Boltzmann equation in PET-MAD, on a structure that the potential relaxed and DFT didn't predicts that Ba2HfO6Ti [Fm-3m] (temperature: 300) has a wave-like tunneling fraction of κL at 300 K from the Boltzmann transport equation with a machine learning potential of 8 %, a relative contribution of four-phonon processes to the scattering of heat-carrying modes at 300 K, from the Boltzmann transport equation with a machine-learned potential of 13 % and a mean free path above which phonons carry half of the heat at 300 K (Boltzmann transport, machine-learned potential) of 9.2 nm. r2SCAN gives Suzuki-type Li6MgBr8 [Fm-3m] a density ρ of 3.54 g cm⁻³, an E_compound − E_competing phases of 4 meV atom⁻¹ and an E_coh of 3.19 eV/atom. symmetry alone (an inversion centre) gives MgPb3 [Immm] a r2SCAN mean spin splitting at EF of 0.000 meV. r2SCAN gives Ca2InPd2 [C2/c] a density ρ of 5.91 g cm⁻³, an E_compound − E_competing phases of -34 meV atom⁻¹, an E_coh of 3.72 eV/atom and a DOS at the Fermi level of 0.28 per eV per atom.